Simulation summary

At the AM05 level, an Ir-on-Ru substitution in KRuO3 (R-3m, rhombohedral) (substitution level 1/8) shows an electronic density of states near the Fermi level (within about 0.4 eV) of 0.359 states/eV per atom. According to HSE06, a (0001)-oriented MgNiO3 surface (R-3, rhombohedral) (t_film = 18.0 Å) (remark: doubtful: the cell may not be fully relaxed) has a valence band maximum below the vacuum level of 8.51 eV. According to HSE03, a (110)-oriented La3ScZn4 surface (P4/mmm, tetragonal) (t_film = 7.4 Å) has a calculated band gap of 0.00 eV. According to PET-MAD-S 1.6 (machine-learned potential), epsilon-Ag3Sn has an E_f of 0.03 eV per atom. Experimentally, it has a formation enthalpy of -16.8 kJ/mol, or -0.0435 eV/atom (298 K). At the GGA-PBEsol level, a (010)-oriented Sr2CeO4 surface (Pbam, orthorhombic) (t_film = 10.3 Å) shows a valence band maximum below the vacuum level of 4.25 eV. According to PBEsol+D3, a (110)-oriented ordered Cd0.5Zn0.5S0.5Se0.5 surface (Pmn2_1, orthorhombic) (t_film = 14.0 Å) has an electron affinity of 4.15 eV. According to r²SCAN+SOC, a neutral Al-on-Ti antisite in TiMo5Al2 (P-4m2, tetragonal) (32-atom supercell, referenced to the pure elements) (remark: doubtful: it includes the strain energy of another functional's geometry) has a ΔEf of 1.02 eV. At the PET-OMat-S (machine-learned potential) level, Yb5Si3 (P6_3/mcm, hexagonal) shows a C44 of 50.46 GPa, a Poisson's ratio (Voigt–Reuss–Hill average) of 0.204, a polycrystalline longitudinal sound velocity of 4.293 km/s, a transverse elastic wave velocity in the polycrystal of 2.618 km/s and an elastic Debye temperature θD of 302.4 K. According to EAM (force field), a (11-20)-oriented Co2Ag3Cu surface (P3m1, trigonal) (t_film = 6.7 Å) has a specific surface energy of 1.26 J m-2. According to rVV10, a Ta-on-Nb substitution (site 2 of 3) in Nb3WS8 (Cm, monoclinic) (substitution level 1/9) has a unit-cell parameter a of 5.770 Å, a b of 3.332 Å, a unit-cell edge length c of 24.51 Å, a doped-site bond distance d_avg, averaged over the 6 nearest neighbours of 2.488 Å and a change in average atomic volume of 0.014 %. According to EAM (force field), Co2NiAg (I4/mmm, tetragonal) has a mean atomic volume of 12.9 Å³ per atom. According to r²SCAN, GdPt2Si2 (P4/nmm, tetragonal) has an electronic density of states near the Fermi level (within about 0.4 eV) of 0.428 states/eV per atom, a spin polarization near the Fermi level of -2.96 % and a maximum site-projected spin moment of 7.126 Bohr magnetons. According to r²SCAN+rVV10, a neutral N interstitial in Ce5Fe2B6 (R-3m) (52-atom cell) has an electronic density of states near the Fermi level (within about 0.4 eV) of 0.905 states/eV per atom. According to r²SCAN, In3Au2Sb3P2 (C2/m, monoclinic) has an E_f of 0.01 eV per atom. According to LDA, SiTe (Cmc2_1, orthorhombic) (remark: doubtful: it relaxed to a cell whose proportions differ from the given one's by over 8%) has a calculated band gap of 0.41 eV. Experimentally, SiTe (amorphous) has an optical gap of 1.24 eV (mobility edge to mobility edge transition, pump-probe reflectivity). At the vdW-DF2 level, Hf2ZrC3 (P-1, triclinic) shows an electronic density of states near the Fermi level (within about 0.4 eV) of 0.145 states/eV per atom.